Simulation summary

1. thortveitite (scandium disilicate) in C2/m, Nb on the Sc site (Nb_{Sc}), 1 in 6: MS0 M_tot per cell 2 μ_B, maximum local spin moment 1.495 μ_B
2. Al2PAs in P-4m2, neutral vacant P site (Va_{P}), 32-atom cell: DFT (PBEsol) (remark: doubtful: the moment doesn't fit the electron count, so bands are partly filled on this k-mesh) M_tot per cell 0.706 μ_B, maximum local spin moment 0.031 μ_B
3. V2HfO6 in C2/m, Sb on the vanadium site (Sb_{V}), 1 in 6: r²SCAN+rVV10 M_tot per cell 4 μ_B, maximum local spin moment 0.785 μ_B
4. Zn5Cd5S8Se2 in Cm, neutral vacant Zn site (Va_{Zn}) (site 4 of 5), 40-atom cell: DFT (PBEsol) (remark: doubtful) M_tot per cell 0.453 μ_B, maximum local spin moment 0.054 μ_B
5. Al2GaYN4 in Pm, neutral vacant N site (Va_{N}) (next to 3 Al), 32-atom cell: DFT (PBEsol) M_tot per cell 1 μ_B, maximum local spin moment 0.066 μ_B
6. HfV2O7 in Pa-3, In substituting for Hf, 1 in 4: r²SCAN+rVV10 M_tot per cell 1 μ_B, maximum local spin moment 0.069 μ_B
7. WO3 (tungsten trioxide) in P4/nmm, Li on the W site (Li_{W}), 1 in 8: MGGAC M_tot per cell 1 μ_B, maximum local spin moment 1.399 μ_B
8. Al6PAs5 in C2, neutral vacant As site (Va_{As}) (site 3 of 3), 48-atom cell: DFT (PBEsol) (remark: doubtful: the moment doesn't fit the electron count, so bands are partly filled on this k-mesh) M_tot per cell 0.889 μ_B, maximum local spin moment 0.065 μ_B